formula & space group & case & method & result \\
\hline
Nb3Mo3CoAl & R3 & Fe substituting for Co, 1 in 4 & DFT (PBEsol) & electronic DOS in a window of about ±0.4 eV centered on the Fermi energy 1.026 states/eV per atom; spin polarization around the Fermi energy 5.32 %; net magnetic moment of the simulation cell (spin only) 6.479 μ_B; maximum atom-resolved spin moment 1.523 μ_B \\
N2 Na1 Ta1 (110) surface & I-42d & d_slab = 7.5 Å & HSE06 hybrid DFT & average nearest-neighbor distance ⟨dNN⟩ 2.008 Å; film thickness measured between the outermost atomic centers 6.042 Å; separation of the closest pair of atoms 1.782 Å \\